Compound & Space group & System & experiment & Functional & Remark & Result \\
\hline
Hg2ZnTe3 & - & thin film exposing the (010) face, around 13 Å thick, {110} surface in the parent cubic setting, substitutional S on the outermost Te sites & - & DFT (LDA) & - & avg. NN distance r_NN 2.513 Å; thickness between the outermost atoms 10.40 Å; shortest interatomic distance between a substituted site and the remainder of the film 2.269 Å \\
BiSbTe3 & C2/m & sheet, 1 layer & - & HSE06@PBE & - & calculated direct gap E_g,dir 1.421 eV \\
CoNiAl2(100) surface & Pmma & film thickness 6.1 Å & - & DFT (r2SCAN) & doubtful: it includes the strain energy of another functional's geometry & surface formation energy 2.00 J/m2 \\
YCu2Ge2(100) surface & I4/mmm & film thickness 8.0 Å & - & PET-OMat-S (machine-learned potential) & - & surface formation energy 1.31 J/m2 \\
R-Nb2O5(110) surface & - & film thickness 7.3 Å & - & DFT (r2SCAN) & - & surface formation energy 0.69 J/m2 \\
ThRhGa & P31m & neutral Th-on-Rh antisite (next to 6 Ga and 3 Th), 27-atom cell & - & DFT-PBEsol & - & D(E) averaged from about 0.4 eV below to about 0.4 eV above E_F 0.644 states/eV per atom \\
SiGe & P3m1 & - & Si0.5Ge0.5 (alloy, amorphous): optical gap 1.43 eV (film, hydrogenated a-Si,Ge:H, about 50 at.% Ge, magnetron sputtered, Tauc plot) & hybrid DFT (HSE06) & - & calculated widest band gap in the vicinity of the Fermi level 1.161 eV; calculated energy gap between occupied and unoccupied states 1.161 eV \\
Ge2CSi3N8 & Pm & - & - & DFT (r2SCAN) & - & V/N 10.3 A^3/atom \\